At the DFT (r2SCAN) level, Ga3CoCa3Ge2 [P-62m] shows a net moment of 0.00 μB/atom.